Formula  Space group  Method  Bulk modulus B_0 [GPa]
Al2AsSb  #160  DFT-PBE  56
AuNaClBr  #160  MACE-MPA-0 (machine-learned potential)  23